Computed values

r²SCAN+rVV10 run on clean 2×1-reconstructed Si(001) surface, band of the bend of SiH bonded to three Si (2 modes per cell) at the reacting site after the step Ge2H6(g) → Ge2H5* + H* (at neighbouring atoms of two dimers in one row (bare Si and bare Si)), computational cell 2.4 nm² in area (remark: not checked against measurements; the product may have lower forms) finished: infrared intensity (per cell, field normal to the surface) = 0.1 km/mol
PBEsol run on (101)-oriented alpha-cristobalite SiO₂ with 4.9 Q3 Si-OH surface sites per nm², band of the Si-O stretch of OH bonded to Hf and Si (one mode per cell) at the reacting site before the step O-HfI3* + H2O → O-HfI2(OH)* + HI (earlier: HfI4 binds at O-H and loses I as HI), computational cell 1.6 nm² in area (remark: not checked against measurements; less sure, as it couples to atoms that were held) finished: infrared intensity (per cell, field normal to the surface) = 38 km/mol
PBEsol run on β-Si3N4(0001) with 6.0 NH2 and 6.0 NH per nm², band of the torsion of CH3 bonded to C (mixed with the rock of CH3 bonded to C; skeletal bend at Ru bonded to six C and N; one mode per cell) at the reacting site after the step Ru(dmbd)(CO)3 → Ru(dmbd)(CO)2* + CO (dmbd = 2,3-dimethylbutadiene), 1.5 nm² cell (remark: not checked against measurements; the product may have lower forms) finished: infrared intensity (per cell, field normal to the surface) = 0.2 km/mol